First-principles data

| Compound | System | Functional | Remark | Result |
|---|---|---|---|---|
| gaseous SiH(OMe)3 | name: trimethoxysilane | binary-encounter-Bethe (BEB) theory on Hartree-Fock orbitals with an ωB97M-V threshold | not checked against measurements | electron-impact ionization rate coefficient (Maxwellian electrons, kT = 2 eV) 1.5e-16 m³/s; electron-impact ionization rate coefficient (Maxwellian electrons, kT = 3 eV) 1.6e-15 m³/s |
| gaseous Se(NEtMe)(OH) | name: (ethylmethylamido)(hydroxo)selenium | binary-encounter-Bethe (BEB) theory on G0W0 levels//ωB97X-D3(BJ) | not checked against measurements | electron-impact ionization rate coefficient (Maxwellian electrons, kT = 2 eV) 6.1e-16 m³/s; electron-impact ionization rate coefficient (Maxwellian electrons, kT = 3 eV) 4.2e-15 m³/s; electron-impact ionization rate coefficient (Maxwellian electrons, kT = 5 eV) 2.5e-14 m³/s; electron-impact ionization rate coefficient (Maxwellian electrons, kT = 10 eV) 1.2e-13 m³/s |
| gaseous BCpCl2 | name: dichloro(cyclopentadienyl)borane | binary-encounter-Bethe (BEB) theory on G0W0 levels//ωB97X-D3(BJ) | not checked against measurements | electron-impact ionization rate coefficient (Maxwellian electrons, kT = 2 eV) 5.2e-16 m³/s; electron-impact ionization rate coefficient (Maxwellian electrons, kT = 3 eV) 4.2e-15 m³/s; electron-impact ionization rate coefficient (Maxwellian electrons, kT = 5 eV) 2.7e-14 m³/s; electron-impact ionization rate coefficient (Maxwellian electrons, kT = 10 eV) 1.4e-13 m³/s |
| gaseous InF(NH2) | name: amidofluoroindium | binary-encounter-Bethe (BEB) theory on G0W0 levels//ωB97X-D3(BJ) | not checked against measurements | electron-impact ionization rate coefficient (Maxwellian electrons, kT = 2 eV) 2.4e-16 m³/s; electron-impact ionization rate coefficient (Maxwellian electrons, kT = 3 eV) 1.7e-15 m³/s; electron-impact ionization rate coefficient (Maxwellian electrons, kT = 5 eV) 1.1e-14 m³/s; electron-impact ionization rate coefficient (Maxwellian electrons, kT = 10 eV) 5.4e-14 m³/s |
| gaseous GaBr2 | name: gallium dibromide | binary-encounter-Bethe (BEB) theory on G0W0 levels//ωB97X-D3(BJ) | not checked against measurements | electron-impact ionization rate coefficient (Maxwellian electrons, kT = 2 eV) 4.6e-16 m³/s; electron-impact ionization rate coefficient (Maxwellian electrons, kT = 3 eV) 3.6e-15 m³/s; electron-impact ionization rate coefficient (Maxwellian electrons, kT = 5 eV) 2.1e-14 m³/s; electron-impact ionization rate coefficient (Maxwellian electrons, kT = 10 eV) 9.7e-14 m³/s |
| gaseous WHCl | name: chlorohydridotungsten | binary-encounter-Bethe (BEB) theory on Hartree-Fock orbitals with an ωB97M-V threshold | not checked against measurements | electron-impact ionization rate coefficient (Maxwellian electrons, kT = 2 eV) 3.8e-16 m³/s; electron-impact ionization rate coefficient (Maxwellian electrons, kT = 3 eV) 2.8e-15 m³/s; electron-impact ionization rate coefficient (Maxwellian electrons, kT = 5 eV) 1.6e-14 m³/s |
| gaseous WOF | name: fluorooxotungsten | binary-encounter-Bethe (BEB) theory on G0W0 levels//ωB97X-D3(BJ) | not checked against measurements | electron-impact ionization rate coefficient (Maxwellian electrons, kT = 2 eV) 2.3e-16 m³/s; electron-impact ionization rate coefficient (Maxwellian electrons, kT = 3 eV) 1.8e-15 m³/s; electron-impact ionization rate coefficient (Maxwellian electrons, kT = 5 eV) 1.1e-14 m³/s; electron-impact ionization rate coefficient (Maxwellian electrons, kT = 10 eV) 5.4e-14 m³/s |